- calcium tin telluride Ca2SnTe3 [No. 164], (10-10) surface, 11.6 Å film: MS1 (remark: doubtful: it includes the strain energy of another functional's geometry) specific surface energy 0.65 J m⁻²
- hafnium indium carbide Hf2InC [No. 160], (11-20) surface, 9.8 Å film: HSE12s (remark: doubtful: it includes the strain energy of another functional's geometry) specific surface energy 2.36 J m⁻²
- ordered ScSe0.5S0.5 [No. 194], (11-20) surface, 9.2 Å film: r2SCAN meta-GGA specific surface energy 1.13 J m⁻²
- Ir-Co compound Ir8Co [No. 139], (110) surface, 11.4 Å film: HSE06 hybrid DFT (remark: doubtful: it includes the strain energy of another functional's geometry) specific surface energy 3.25 J m⁻²
- hafnium germanide Hf2Ge [No. 140], (101) surface, 8.2 Å film: r2SCAN meta-GGA specific surface energy 2.15 J m⁻²
- ordered Mg0.5Zn0.5S [No. 26], (010) surface, 13.5 Å film: mBEEF (remark: doubtful: it includes the strain energy of another functional's geometry) specific surface energy 0.60 J m⁻²
- RhPd2In6 [P-3m1], (10-10) surface, 7.8 Å film: MS1 (remark: doubtful: it includes the strain energy of another functional's geometry) specific surface energy 1.02 J m⁻²
- Sc-Pd-Al compound Sc2Pd3Al [No. 164], (10-10) surface, 11.7 Å film: HSE06 hybrid DFT (remark: doubtful: it includes the strain energy of another functional's geometry) specific surface energy 1.51 J m⁻²
- V-Mo-Mn compound V4MoMn5 [No. 123], (110) surface, 4.0 Å film: r2SCAN meta-GGA specific surface energy 3.18 J m⁻²
- Sc-Ir-Cu-In compound Sc4IrCu2In [No. 166], (11-20) surface, 4.6 Å film: GGA-PBEsol specific surface energy 1.31 J m⁻²
- MgCoAs [Pnma], (010) surface, 5.9 Å film: PET-OMat-S (machine-learned potential) specific surface energy 1.03 J m⁻²
- Fe-Co compound Fe7Co2 [No. 164], (10-10) surface, 10.3 Å film: PET-OMat-S (machine-learned potential) specific surface energy 2.68 J m⁻²
- calcium palladium arsenide Ca2Pd6As3 [No. 189], (10-10) surface, 12.6 Å film: rev-vdW-DF2 (remark: doubtful: it includes the strain energy of another functional's geometry) specific surface energy 1.04 J m⁻²
- copper silicide Cu3Si [No. 221], (111) surface, 10.4 Å film: GGA-PBEsol specific surface energy 1.30 J m⁻²
- Sc-Hf-Pd compound Sc3HfPd4 [No. 166], (11-20) surface, 4.6 Å film: r2SCAN meta-GGA specific surface energy 1.32 J m⁻²
- Ti-Mo-Rh compound Ti3MoRh [No. 63], (001) surface, 6.6 Å film: r2SCAN meta-GGA specific surface energy 2.28 J m⁻²